Relaxed structures from a DFT study of HCOOH adsorbed on Ru(10-15) precovered with 5.9 C2H5 per nm²

They can include metastable forms and reference structures, such as a clean host or a free molecule. Learned potentials proposed many of the starting structures, and made any amorphous part.

A slab (C17H42O2Ru80), relaxed in rev-vdW-DF2 with the first 40 atoms held:
141
Lattice="12.5651 0 0 -1.1695 10.7792 0 0 0 25" pbc="T T F"
Ru 6.883 0.747 6
Ru 6.591 3.442 6
Ru 6.299 6.136 6
Ru 6.006 8.831 6
Ru 0.308 0.034 6.134
Ru 0.016 2.728 6.134
Ru -0.276 5.423 6.134
Ru -0.569 8.118 6.134
Ru 4.544 1.856 6.803
Ru 4.252 4.551 6.803
Ru 3.96 7.246 6.803
Ru 3.667 9.941 6.803
Ru 10.535 1.143 6.937
Ru 10.242 3.838 6.937
Ru 9.95 6.533 6.937
Ru 9.657 9.227 6.937
Ru 2.498 0.271 7.607
Ru 2.205 2.966 7.607
Ru 1.913 5.661 7.607
Ru 1.621 8.355 7.607
Ru 8.196 2.252 7.741
Ru 7.903 4.947 7.741
Ru 7.611 7.642 7.741
Ru 7.318 10.337 7.741
Ru 0.159 1.381 8.411
Ru -0.134 4.075 8.411
Ru -0.426 6.77 8.411
Ru -0.718 9.465 8.411
Ru 6.149 0.667 8.544
Ru 5.857 3.362 8.544
Ru 5.564 6.057 8.544
Ru 5.272 8.752 8.544
Ru 10.385 2.49 9.214
Ru 10.092 5.185 9.214
Ru 9.8 7.88 9.214
Ru 9.508 10.574 9.214
Ru 3.81 1.777 9.348
Ru 3.518 4.471 9.348
Ru 3.225 7.166 9.348
Ru 2.933 9.861 9.348
Ru 8.354 0.905 10.009
Ru 8.046 3.596 10.009
Ru 7.757 6.289 10.004
Ru 7.456 9.001 10.015
Ru 1.775 0.2 10.117
Ru 1.467 2.88 10.127
Ru 1.189 5.592 10.126
Ru 0.887 8.272 10.095
Ru 6.001 2.026 10.777
Ru 5.694 4.685 10.809
Ru 5.401 7.414 10.787
Ru 5.107 10.103 10.766
Ru 11.981 1.308 10.901
Ru 11.112 9.391 10.928
Ru 11.675 4.006 10.953
Ru 11.415 6.679 10.955
Ru 3.611 3.106 11.595
Ru 3.361 5.791 11.639
Ru 3.052 8.488 11.612
Ru 3.944 0.431 11.666
Ru 9.64 2.401 11.724
Ru 9.338 5.073 11.709
Ru 9.043 7.817 11.706
Ru 8.764 10.508 11.721
Ru 1.561 1.497 12.329
Ru 1.29 4.205 12.323
Ru 0.731 9.614 12.293
Ru 6.946 6.209 12.445
Ru 0.982 6.876 12.415
Ru 7.588 0.831 12.473
Ru 7.269 3.524 12.469
Ru 6.723 8.845 12.475
Ru 11.871 2.612 13.111
Ru 11.323 8.122 13.098
Ru 11.054 10.667 13.111
Ru 11.539 5.361 13.162
Ru 5.337 1.851 13.319
Ru 5.049 4.607 13.348
Ru 4.68 7.294 13.297
Ru 4.375 10.008 13.299
H 9.062 7.916 13.787
C 7.93 7.918 13.987
H 7.743 6.815 14.203
H 7.806 0.801 14.335
H 10.032 1.427 14.367
H 9.311 5.766 14.531
C 0.787 6.319 14.497
H 3.135 7.628 14.534
H 2.434 9.177 14.546
H 2.421 1.804 14.64
H 1.652 4.294 14.604
C 6.676 0.807 14.662
H 3.822 3.825 14.687
H 9.756 4.083 14.728
C 10.146 5.109 14.807
H -0.271 6.017 14.811
C 3.418 8.709 14.758
H 5.355 10.436 14.822
C 4.341 2.84 14.928
H 5.571 6.915 14.979
H 0.864 7.284 15.031
H 11.12 8.476 15.021
C 11.131 9.632 14.992
C 1.698 5.277 15.129
H 2.741 5.606 15.107
C 5.407 5.784 15.127
H 8.018 9.699 15.242
O 11.925 2.542 15.262
C 7.759 8.635 15.335
O 9.953 1.432 15.394
C 3.196 1.95 15.418
H 10.141 9.857 15.427
H 7.524 5.234 15.462
H 0.676 9.793 15.536
H 3.554 0.948 15.7
H 4.491 5.723 15.739
H 6.717 8.581 15.682
H 5.024 3.048 15.762
C 10.998 2.035 15.908
C -0.312 10.062 15.939
C 6.583 5.353 16.014
H 0.858 0.373 16.083
C 6.816 1.3 16.109
H 7.191 2.333 16.117
H 8.4 8.187 16.116
H 1.413 5.061 16.177
C 10.592 5.423 16.236
C 3.78 8.85 16.234
H 2.695 2.394 16.301
H 10.848 6.488 16.366
H 6.355 4.38 16.476
H 11.469 4.833 16.548
H 4.792 8.49 16.471
H 5.847 1.276 16.628
H 3.721 9.901 16.555
H 7.526 0.678 16.679
H 6.751 6.067 16.841
H 3.076 8.28 16.868
H -0.411 9.59 16.935
H 10.996 2.052 17.009
H 9.778 5.202 16.953

A slab (C17H42O2Ru80), relaxed in rev-vdW-DF2 with the first 40 atoms held:
141
Lattice="12.5651 0 0 -1.1695 10.7792 0 0 0 25" pbc="T T F"
Ru 6.883 0.747 6
Ru 6.591 3.442 6
Ru 6.299 6.136 6
Ru 6.006 8.831 6
Ru 0.308 0.034 6.134
Ru 0.016 2.728 6.134
Ru -0.276 5.423 6.134
Ru -0.569 8.118 6.134
Ru 4.544 1.856 6.803
Ru 4.252 4.551 6.803
Ru 3.96 7.246 6.803
Ru 3.667 9.941 6.803
Ru 10.535 1.143 6.937
Ru 10.242 3.838 6.937
Ru 9.95 6.533 6.937
Ru 9.657 9.227 6.937
Ru 2.498 0.271 7.607
Ru 2.205 2.966 7.607
Ru 1.913 5.661 7.607
Ru 1.621 8.355 7.607
Ru 8.196 2.252 7.741
Ru 7.903 4.947 7.741
Ru 7.611 7.642 7.741
Ru 7.318 10.337 7.741
Ru 0.159 1.381 8.411
Ru -0.134 4.075 8.411
Ru -0.426 6.77 8.411
Ru -0.718 9.465 8.411
Ru 6.149 0.667 8.544
Ru 5.857 3.362 8.544
Ru 5.564 6.057 8.544
Ru 5.272 8.752 8.544
Ru 10.385 2.49 9.214
Ru 10.092 5.185 9.214
Ru 9.8 7.88 9.214
Ru 9.508 10.574 9.214
Ru 3.81 1.777 9.348
Ru 3.518 4.471 9.348
Ru 3.225 7.166 9.348
Ru 2.933 9.861 9.348
Ru 8.354 0.905 10.009
Ru 8.046 3.596 10.009
Ru 7.757 6.289 10.003
Ru 7.456 9.001 10.015
Ru 1.775 0.2 10.117
Ru 1.467 2.88 10.127
Ru 1.189 5.592 10.125
Ru 0.887 8.272 10.095
Ru 6.001 2.026 10.777
Ru 5.694 4.685 10.809
Ru 5.401 7.414 10.787
Ru 5.107 10.103 10.766
Ru 11.982 1.308 10.901
Ru 11.112 9.391 10.928
Ru 11.675 4.005 10.952
Ru 11.415 6.679 10.954
Ru 3.611 3.107 11.595
Ru 3.361 5.791 11.638
Ru 3.052 8.488 11.613
Ru 3.944 0.431 11.666
Ru 9.641 2.401 11.723
Ru 9.338 5.073 11.709
Ru 9.043 7.817 11.706
Ru 8.765 10.508 11.721
Ru 1.561 1.496 12.329
Ru 1.29 4.205 12.323
Ru 0.731 9.614 12.293
Ru 6.947 6.209 12.445
Ru 0.982 6.876 12.415
Ru 7.588 0.831 12.473
Ru 7.27 3.524 12.469
Ru 6.723 8.845 12.475
Ru 11.871 2.612 13.111
Ru 11.323 8.121 13.098
Ru 11.055 10.667 13.112
Ru 11.538 5.36 13.161
Ru 5.338 1.851 13.318
Ru 5.05 4.607 13.348
Ru 4.68 7.295 13.297
Ru 4.376 10.009 13.299
H 9.065 7.912 13.785
C 7.933 7.917 13.984
H 7.744 6.815 14.204
H 7.809 0.8 14.333
H 10.043 1.422 14.372
H 9.302 5.748 14.521
C 0.787 6.314 14.496
H 3.134 7.629 14.535
H 2.438 9.181 14.549
H 2.423 1.807 14.644
H 1.656 4.289 14.589
C 6.679 0.81 14.66
H 3.825 3.826 14.688
H 9.764 4.072 14.73
C 10.143 5.102 14.803
H -0.27 6.011 14.811
C 3.421 8.708 14.76
H 5.356 10.44 14.824
C 4.344 2.842 14.928
H 5.572 6.917 14.977
H 0.866 7.277 15.033
H 11.128 8.475 15.021
C 11.137 9.631 14.992
C 1.698 5.269 15.121
H 2.742 5.599 15.104
C 5.407 5.786 15.126
H 8.025 9.701 15.233
O 11.932 2.542 15.262
C 7.764 8.638 15.33
O 9.964 1.429 15.398
C 3.199 1.951 15.42
H 10.149 9.853 15.431
H 7.522 5.23 15.463
H 0.683 9.794 15.53
H 3.558 0.948 15.699
H 4.491 5.727 15.739
H 6.722 8.587 15.679
H 5.028 3.051 15.761
C 11.008 2.035 15.911
C -0.304 10.061 15.937
C 6.582 5.356 16.015
H 0.866 0.373 16.082
C 6.823 1.308 16.105
H 7.199 2.341 16.109
H 8.406 8.191 16.113
H 1.412 5.043 16.167
C 10.583 5.427 16.232
C 3.785 8.848 16.236
H 2.701 2.395 16.305
H 10.831 6.495 16.357
H 6.351 4.387 16.483
H 11.463 4.845 16.549
H 4.795 8.48 16.473
H 5.856 1.286 16.627
H 3.735 9.9 16.557
H 7.534 0.687 16.676
H 6.754 6.075 16.838
H 9.768 5.205 16.948
H 3.077 8.284 16.871
H -0.399 9.588 16.933
H 11.007 2.055 17.012

A slab (C17H42O2Ru80), relaxed in rev-vdW-DF2 with the first 40 atoms held:
141
Lattice="12.5651 0 0 -1.1695 10.7792 0 0 0 25" pbc="T T F"
Ru 6.883 0.747 6
Ru 6.591 3.442 6
Ru 6.299 6.136 6
Ru 6.006 8.831 6
Ru 0.308 0.034 6.134
Ru 0.016 2.728 6.134
Ru -0.276 5.423 6.134
Ru -0.569 8.118 6.134
Ru 4.544 1.856 6.803
Ru 4.252 4.551 6.803
Ru 3.96 7.246 6.803
Ru 3.667 9.941 6.803
Ru 10.535 1.143 6.937
Ru 10.242 3.838 6.937
Ru 9.95 6.533 6.937
Ru 9.657 9.227 6.937
Ru 2.498 0.271 7.607
Ru 2.205 2.966 7.607
Ru 1.913 5.661 7.607
Ru 1.621 8.355 7.607
Ru 8.196 2.252 7.741
Ru 7.903 4.947 7.741
Ru 7.611 7.642 7.741
Ru 7.318 10.337 7.741
Ru 0.159 1.381 8.411
Ru -0.134 4.075 8.411
Ru -0.426 6.77 8.411
Ru -0.718 9.465 8.411
Ru 6.149 0.667 8.544
Ru 5.857 3.362 8.544
Ru 5.564 6.057 8.544
Ru 5.272 8.752 8.544
Ru 10.385 2.49 9.214
Ru 10.092 5.185 9.214
Ru 9.8 7.88 9.214
Ru 9.508 10.574 9.214
Ru 3.81 1.777 9.348
Ru 3.518 4.471 9.348
Ru 3.225 7.166 9.348
Ru 2.933 9.861 9.348
Ru 8.355 0.905 10.011
Ru 8.047 3.595 10.01
Ru 7.752 6.295 10.006
Ru 7.463 8.988 10.006
Ru 1.773 0.198 10.119
Ru 1.462 2.881 10.124
Ru 1.188 5.593 10.129
Ru 0.887 8.27 10.098
Ru 5.995 2.026 10.775
Ru 5.691 4.696 10.801
Ru 5.413 7.406 10.796
Ru 5.12 10.088 10.78
Ru 11.977 1.309 10.903
Ru 11.414 6.676 10.947
Ru 11.108 9.396 10.923
Ru 11.673 4.001 10.951
Ru 3.604 3.113 11.589
Ru 3.359 5.798 11.649
Ru 3.05 8.489 11.618
Ru 3.935 0.436 11.657
Ru 9.638 2.397 11.725
Ru 9.325 5.087 11.716
Ru 9.054 7.799 11.692
Ru 8.762 10.487 11.72
Ru 1.563 1.499 12.329
Ru 1.289 4.207 12.32
Ru 0.725 9.61 12.295
Ru 6.973 6.193 12.441
Ru 0.975 6.881 12.419
Ru 7.572 0.846 12.468
Ru 7.257 3.542 12.468
Ru 6.72 8.892 12.503
Ru 11.87 2.612 13.111
Ru 11.27 8.116 13.086
Ru 11.055 10.663 13.11
Ru 11.535 5.353 13.154
Ru 5.324 1.88 13.307
Ru 5.043 4.617 13.341
Ru 4.701 7.301 13.297
Ru 4.344 10.034 13.293
H 7.765 0.863 14.339
H 10.069 1.431 14.408
H 9.249 5.555 14.45
C 0.758 6.336 14.506
H 3.171 7.618 14.547
H 9.235 7.825 14.464
H 2.384 1.816 14.599
H 1.623 4.315 14.638
C 7.404 8.987 14.553
H 2.471 9.165 14.593
C 6.641 0.892 14.672
H 3.79 3.846 14.683
H 9.837 3.931 14.703
H 7.935 9.946 14.657
C 10.134 4.987 14.767
H -0.303 6.043 14.815
C 3.462 8.698 14.771
H 5.274 10.54 14.84
C 4.3 2.855 14.913
H 5.695 6.881 14.946
H 7.816 6.873 14.856
H 0.837 7.308 15.027
C 8.282 7.854 15.025
H 11.198 8.491 15.019
C 11.152 9.643 14.994
H 2.71 5.629 15.137
C 5.41 5.782 15.123
C 1.665 5.301 15.154
H 6.508 9.048 15.192
O 11.982 2.519 15.266
O 10.003 1.43 15.434
C 3.154 1.958 15.384
H 10.157 9.823 15.442
H 7.423 4.966 15.547
H 0.698 9.845 15.512
H 3.514 0.955 15.66
H 4.47 5.816 15.699
H 4.976 3.045 15.754
C 11.065 2.019 15.93
C -0.289 10.098 15.927
H 0.866 0.409 16.07
C 6.808 1.382 16.117
H 7.194 2.411 16.124
C 6.498 5.247 16.069
H 8.524 7.922 16.106
H 1.375 5.098 16.204
C 10.527 5.364 16.194
C 3.875 8.833 16.235
H 2.643 2.393 16.265
H 10.712 6.446 16.304
H 4.912 8.515 16.425
H 11.432 4.837 16.536
H 6.121 4.353 16.584
H 3.782 9.877 16.574
H 7.521 0.749 16.67
H 5.848 1.363 16.652
H 9.713 5.11 16.901
H 6.753 5.984 16.852
H 3.223 8.223 16.886
H -0.369 9.625 16.924
H 11.086 2.029 17.031

A slab (C17H42O2Ru80), relaxed in rev-vdW-DF2 with the first 40 atoms held:
141
Lattice="12.5651 0 0 -1.1695 10.7792 0 0 0 25" pbc="T T F"
Ru 6.883 0.747 6
Ru 6.591 3.442 6
Ru 6.299 6.136 6
Ru 6.006 8.831 6
Ru 0.308 0.034 6.134
Ru 0.016 2.728 6.134
Ru -0.276 5.423 6.134
Ru -0.569 8.118 6.134
Ru 4.544 1.856 6.803
Ru 4.252 4.551 6.803
Ru 3.96 7.246 6.803
Ru 3.667 9.941 6.803
Ru 10.535 1.143 6.937
Ru 10.242 3.838 6.937
Ru 9.95 6.533 6.937
Ru 9.657 9.227 6.937
Ru 2.498 0.271 7.607
Ru 2.205 2.966 7.607
Ru 1.913 5.661 7.607
Ru 1.621 8.355 7.607
Ru 8.196 2.252 7.741
Ru 7.903 4.947 7.741
Ru 7.611 7.642 7.741
Ru 7.318 10.337 7.741
Ru 0.159 1.381 8.411
Ru -0.134 4.075 8.411
Ru -0.426 6.77 8.411
Ru -0.718 9.465 8.411
Ru 6.149 0.667 8.544
Ru 5.857 3.362 8.544
Ru 5.564 6.057 8.544
Ru 5.272 8.752 8.544
Ru 10.385 2.49 9.214
Ru 10.092 5.185 9.214
Ru 9.8 7.88 9.214
Ru 9.508 10.574 9.214
Ru 3.81 1.777 9.348
Ru 3.518 4.471 9.348
Ru 3.225 7.166 9.348
Ru 2.933 9.861 9.348
Ru 8.348 0.913 10.004
Ru 8.045 3.592 10.007
Ru 7.766 6.298 10
Ru 7.456 8.97 10.011
Ru 1.776 0.2 10.117
Ru 1.465 2.888 10.122
Ru 1.187 5.592 10.129
Ru 0.89 8.269 10.1
Ru 5.99 2.024 10.798
Ru 5.703 4.689 10.787
Ru 5.402 7.393 10.766
Ru 5.11 10.079 10.795
Ru 11.979 1.313 10.914
Ru 11.415 6.684 10.94
Ru 11.112 9.412 10.927
Ru 11.677 4.005 10.953
Ru 3.611 3.112 11.594
Ru 3.053 8.495 11.627
Ru 3.948 0.452 11.656
Ru 9.642 2.416 11.734
Ru 9.33 5.085 11.713
Ru 3.348 5.814 11.659
Ru 9.067 7.792 11.702
Ru 8.752 10.467 11.711
Ru 1.58 1.51 12.327
Ru 1.282 4.206 12.321
Ru 0.738 9.625 12.297
Ru 7.559 0.815 12.439
Ru 0.96 6.883 12.414
Ru 7.285 3.48 12.463
Ru 6.99 6.197 12.452
Ru 6.722 8.954 12.476
Ru 11.869 2.618 13.116
Ru 11.244 8.119 13.079
Ru 11.121 10.682 13.128
Ru 11.501 5.394 13.162
Ru 5.075 4.674 13.276
Ru 4.684 7.317 13.291
Ru 4.379 10.055 13.322
Ru 5.285 1.911 13.382
H 8.821 10.339 13.794
C 7.734 10.063 14.014
H 8.47 0.295 14.265
H 9.588 2.322 14.316
H 7.298 6.263 14.295
H 2.254 2.484 14.529
C 0.76 6.38 14.509
H 2.651 7.8 14.525
C 6.215 5.932 14.62
H 9.456 6.361 14.62
H 1.714 4.44 14.721
H 9.401 4.604 14.654
H 3.05 9.442 14.675
H 3.971 4.168 14.755
C 10.068 5.465 14.813
H -0.254 5.935 14.8
C 3.531 8.408 14.783
C 4.328 3.083 14.903
H 5.758 6.968 14.861
H 5.325 10.502 14.921
H 0.696 7.343 15.047
H 11.109 8.472 15.03
C 11.242 9.617 14.997
C 6.048 0.774 15.119
H 2.788 5.803 15.08
H 6.99 1.339 15.233
C 1.755 5.445 15.18
H 8.392 8.357 15.195
O 9.533 2.198 15.343
C 3.047 2.335 15.286
O 11.793 2.401 15.256
C 7.769 9.256 15.319
H 3.205 1.253 15.354
H 0.832 9.648 15.365
H 10.312 9.94 15.501
H 6.764 8.924 15.616
H 5.009 3.151 15.761
C 10.73 2.244 15.872
H 7.062 4.386 15.898
C -0.105 9.951 15.86
H 1.125 0.257 16.03
C 6.51 5.333 16.003
C 3.955 8.179 16.233
H 8.183 9.852 16.156
H 2.647 2.68 16.26
H 1.528 5.308 16.256
C 10.589 5.5 16.25
H 4.095 7.104 16.428
H 4.448 0.084 16.48
C 5.385 0.657 16.493
H 11.348 4.729 16.459
H 5.576 5.128 16.548
H 11.05 6.471 16.495
H 4.891 8.688 16.502
H 7.117 6.018 16.62
H -0.145 9.455 16.849
H 5.16 1.642 16.924
H 3.179 8.53 16.937
H 10.726 2.12 16.967
H 9.761 5.349 16.969
H 6.066 0.152 17.2

A slab (C17H42O2Ru80), relaxed in rev-vdW-DF2 with the first 40 atoms held:
141
Lattice="12.5651 0 0 -1.1695 10.7792 0 0 0 25" pbc="T T F"
Ru 6.883 0.747 6
Ru 6.591 3.442 6
Ru 6.299 6.136 6
Ru 6.006 8.831 6
Ru 0.308 0.034 6.134
Ru 0.016 2.728 6.134
Ru -0.276 5.423 6.134
Ru -0.569 8.118 6.134
Ru 4.544 1.856 6.803
Ru 4.252 4.551 6.803
Ru 3.96 7.246 6.803
Ru 3.667 9.941 6.803
Ru 10.535 1.143 6.937
Ru 10.242 3.838 6.937
Ru 9.95 6.533 6.937
Ru 9.657 9.227 6.937
Ru 2.498 0.271 7.607
Ru 2.205 2.966 7.607
Ru 1.913 5.661 7.607
Ru 1.621 8.355 7.607
Ru 8.196 2.252 7.741
Ru 7.903 4.947 7.741
Ru 7.611 7.642 7.741
Ru 7.318 10.337 7.741
Ru 0.159 1.381 8.411
Ru -0.134 4.075 8.411
Ru -0.426 6.77 8.411
Ru -0.718 9.465 8.411
Ru 6.149 0.667 8.544
Ru 5.857 3.362 8.544
Ru 5.564 6.057 8.544
Ru 5.272 8.752 8.544
Ru 10.385 2.49 9.214
Ru 10.092 5.185 9.214
Ru 9.8 7.88 9.214
Ru 9.508 10.574 9.214
Ru 3.81 1.777 9.348
Ru 3.518 4.471 9.348
Ru 3.225 7.166 9.348
Ru 2.933 9.861 9.348
Ru 8.335 0.888 10.017
Ru 8.055 3.608 10.015
Ru 7.76 6.288 10.011
Ru 7.473 8.996 10.013
Ru 1.765 0.189 10.117
Ru 1.48 2.888 10.119
Ru 1.17 5.582 10.113
Ru 0.892 8.279 10.122
Ru 5.995 1.999 10.798
Ru 5.695 4.722 10.817
Ru 5.411 7.398 10.79
Ru 5.109 10.09 10.762
Ru 11.981 1.333 10.936
Ru 11.692 3.968 10.922
Ru 11.387 6.712 10.92
Ru 11.11 9.377 10.924
Ru 3.932 0.421 11.618
Ru 3.654 3.147 11.642
Ru 3.319 5.82 11.595
Ru 3.05 8.502 11.648
Ru 9.617 2.385 11.733
Ru 9.353 5.111 11.706
Ru 9.058 7.788 11.701
Ru 8.783 10.488 11.706
Ru 1.619 1.56 12.322
Ru 1.316 4.197 12.312
Ru 0.965 6.939 12.326
Ru 0.673 9.608 12.338
Ru 7.587 0.863 12.489
Ru 7.256 3.51 12.457
Ru 7.004 6.191 12.47
Ru 6.68 8.912 12.487
Ru 12.184 0.009 13.077
Ru 11.587 5.288 13.069
Ru 11.342 8.048 13.136
Ru 5.233 1.964 13.322
Ru 12.054 2.659 13.341
Ru 4.796 7.369 13.274
Ru 4.373 10.007 13.252
Ru 4.936 4.593 13.38
H 9.736 2.325 13.78
C 8.643 2.022 13.981
H 8.2 3.015 14.298
H 7.093 8.923 14.352
H 1.874 5.701 14.578
H 7.799 6.435 14.568
H 2.553 10.262 14.646
C 6.335 8.096 14.679
C 4.526 0.237 14.839
H 3.92 1.187 14.779
H 3.728 7.04 14.783
H 12.13 0.088 14.938
H -0.424 5.326 14.852
C 4.019 5.912 14.881
H 9.401 0.277 15.028
C 12.293 1.247 15.018
H 6.119 2.432 14.955
C 11.874 4.192 14.989
C 5.64 3.473 15.132
H 2.652 4.185 15.058
C 10.635 7.911 15.116
C 8.702 1.107 15.216
C 2.665 5.275 15.221
H 10.121 6.941 15.214
H 9.87 8.698 15.236
H 1.877 1.04 15.296
H 6.571 4.041 15.32
C 7.202 7.013 15.32
H 7.724 0.661 15.442
H 9.723 4.344 15.4
H 0.232 3.917 15.52
H 5.782 8.651 15.455
H 11.399 1.494 15.616
H 4.677 5.916 15.759
C 0.994 1.358 15.87
C 10.668 4.145 15.928
H 6.596 6.29 15.883
H -0.074 7.238 16.049
H 7.951 7.441 16.01
H -0.259 9.001 16.031
H 9.04 1.656 16.113
C -0.809 8.053 16.14
C 5.132 0.056 16.227
H 1.171 2.39 16.211
H 3.894 2.805 16.303
H 2.394 5.453 16.279
H 5.946 0.762 16.433
H 10.585 3.164 16.419
C 4.843 3.347 16.433
H 4.375 9.822 16.354
H 2.202 8.11 16.489
H 10.764 4.898 16.731
H 0.935 0.722 16.772
H 4.601 4.331 16.856
H 4.367 0.198 17.012
H 5.427 2.811 17.199
H 11.363 8.026 17.175
C 2.392 8.221 17.574
O 3.492 7.508 17.921
O 1.73 8.877 18.339
H 3.621 7.638 18.885

A slab (C16H40Ru80), relaxed in rev-vdW-DF2 with the first 40 atoms held:
136
Lattice="12.5651 0 0 -1.1695 10.7792 0 0 0 25" pbc="T T F"
Ru 6.883 0.747 6
Ru 6.591 3.442 6
Ru 6.299 6.136 6
Ru 6.006 8.831 6
Ru 0.308 0.034 6.134
Ru 0.016 2.728 6.134
Ru -0.276 5.423 6.134
Ru -0.569 8.118 6.134
Ru 4.544 1.856 6.803
Ru 4.252 4.551 6.803
Ru 3.96 7.246 6.803
Ru 3.667 9.941 6.803
Ru 10.535 1.143 6.937
Ru 10.242 3.838 6.937
Ru 9.95 6.533 6.937
Ru 9.657 9.227 6.937
Ru 2.498 0.271 7.607
Ru 2.205 2.966 7.607
Ru 1.913 5.661 7.607
Ru 1.621 8.355 7.607
Ru 8.196 2.252 7.741
Ru 7.903 4.947 7.741
Ru 7.611 7.642 7.741
Ru 7.318 10.337 7.741
Ru 0.159 1.381 8.411
Ru -0.134 4.075 8.411
Ru -0.426 6.77 8.411
Ru -0.718 9.465 8.411
Ru 6.149 0.667 8.544
Ru 5.857 3.362 8.544
Ru 5.564 6.057 8.544
Ru 5.272 8.752 8.544
Ru 10.385 2.49 9.214
Ru 10.092 5.185 9.214
Ru 9.8 7.88 9.214
Ru 9.508 10.574 9.214
Ru 3.81 1.777 9.348
Ru 3.518 4.471 9.348
Ru 3.225 7.166 9.348
Ru 2.933 9.861 9.348
Ru 8.351 0.9 10.004
Ru 8.047 3.602 10.011
Ru 7.761 6.289 10.005
Ru 7.456 8.999 10.016
Ru 1.773 0.2 10.117
Ru 1.468 2.876 10.115
Ru 1.19 5.6 10.124
Ru 0.887 8.271 10.105
Ru 6.001 2.025 10.776
Ru 5.691 4.685 10.81
Ru 5.4 7.413 10.786
Ru 5.106 10.102 10.767
Ru 11.97 1.317 10.905
Ru 11.664 3.993 10.948
Ru 11.11 9.391 10.937
Ru 11.412 6.679 10.956
Ru 3.606 3.106 11.598
Ru 3.357 5.794 11.641
Ru 3.053 8.491 11.62
Ru 3.943 0.433 11.669
Ru 9.63 2.398 11.691
Ru 9.34 5.075 11.708
Ru 9.039 7.813 11.717
Ru 8.766 10.506 11.712
Ru 1.537 1.503 12.337
Ru 1.29 4.199 12.303
Ru 0.724 9.628 12.303
Ru 6.953 6.206 12.447
Ru 0.968 6.875 12.431
Ru 7.589 0.831 12.465
Ru 7.264 3.527 12.469
Ru 6.723 8.839 12.475
Ru 11.879 2.657 13.124
Ru 11.318 8.114 13.108
Ru 11.054 10.684 13.135
Ru 11.591 5.27 13.177
Ru 5.348 1.858 13.319
Ru 5.045 4.61 13.345
Ru 4.683 7.296 13.3
Ru 4.385 10.015 13.3
H 9.117 7.88 13.754
C 7.975 7.878 13.949
H 7.828 6.773 14.187
H 7.871 0.804 14.296
H 10.532 2.799 14.493
C 6.736 0.833 14.639
H 9.694 4.281 14.612
C 0.72 6.396 14.552
H 3.146 7.654 14.558
H 2.463 9.213 14.575
H 2.456 1.78 14.664
H 3.815 3.828 14.693
C 10.739 3.929 14.705
C 3.443 8.73 14.774
H 5.392 10.472 14.824
C 4.357 2.854 14.935
H 1.59 4.411 14.877
H -0.336 6.101 14.882
H 5.589 6.912 14.976
H 0.79 7.407 14.995
H 11.059 8.509 15.036
C 11.114 9.663 15.001
H 2.722 5.755 15.085
C 5.445 5.777 15.12
H 8.04 9.694 15.154
C 1.684 5.447 15.256
C 7.804 8.627 15.281
C 3.231 1.945 15.437
H 7.581 5.265 15.412
H 10.128 9.938 15.415
H 0.661 9.828 15.549
H 6.767 8.56 15.64
H 3.609 0.952 15.726
H 4.542 5.699 15.749
H 5.043 3.076 15.763
H 7.31 2.393 16.034
C 6.646 5.358 15.982
C -0.33 10.082 15.953
H 0.825 0.391 16.114
C 6.931 1.361 16.067
C 11.241 4.02 16.147
H 8.463 8.214 16.067
H -0.29 3.661 16.25
C 3.834 8.874 16.243
H 2.729 2.387 16.32
H 1.505 5.415 16.348
H 6.446 4.375 16.433
H 11.21 5.059 16.515
H 4.842 8.493 16.464
H 7.658 0.749 16.63
H 5.984 1.357 16.627
H 3.803 9.928 16.559
H 10.613 3.415 16.825
H 6.815 6.064 16.815
H 3.13 8.322 16.893
H -0.429 9.595 16.941
